r²SCAN gives monoclinic ordered Sn0.75Ge0.25 [P2/c, no. 13] an atomic volume of 33.0 A^3/atom.